DFT results

Mn2HfWO8 (Cmmm, orthorhombic), (010) face, 7.0 Å thin film; r²SCAN (remark: not the ground state); electron affinity: 5.56 eV
ScSe2 (C2/m, monoclinic), (001) face, 10.4 Å thin film; r²SCAN+rVV10; electron affinity: 4.16 eV
LiBa2AlS4 (P21/m, monoclinic), (100) face, 13.7 Å thin film; HSE03; electron affinity: 3.05 eV
YLuO3 (R-3, rhombohedral), (0001) face, 5.0 Å thin film; r²SCAN; electron affinity: 0.90 eV
MnTe2S6 (C2/m, monoclinic), two-dimensional structure, 2L; BEEF-vdW; electron affinity: 5.68 eV
ordered Ga0.2Al0.8P0.8As0.2 (Imm2, orthorhombic), (100) face, 7.8 Å thin film; PBEsol; electron affinity: 4.36 eV
GeO2 (germanium dioxide) (Cc, monoclinic), (010) face, 8.9 Å thin film; HSE06 (remark: doubtful: the cells may differ in a second way, such as a distortion that only some of them made, so their differences needn't come from the stated change); electron affinity: 4.52 eV
fluorite-type radium fluoride, (111) face, 11.0 Å thin film; r²SCAN+SOC; electron affinity: 0.97 eV
AuGaSe2 (P42/m, tetragonal), (101) face, 8.8 Å thin film; HSEsol; electron affinity: 3.51 eV
MgZrN2 (Pnma), (001) surface, 11.1 Å film; PBEsol; electron affinity: 2.01 eV
ordered In0.4Al0.6P0.4As0.6 (Imm2, orthorhombic), (100) face, 6.1 Å thin film; r²SCAN; electron affinity: 4.80 eV
PbCdSn2Te4 (C2/m), (010) surface, 8.8 Å film; rev-vdW-DF2; electron affinity: 4.19 eV